* cesium orthoborate (Cs$_{3}$BO$_{3}$) [#176]: DFT (PBEsol) computed energy gap 1.14 eV
* MgTaRu2 [Fm-3m]: DFT-LDA computed energy gap 0.00 eV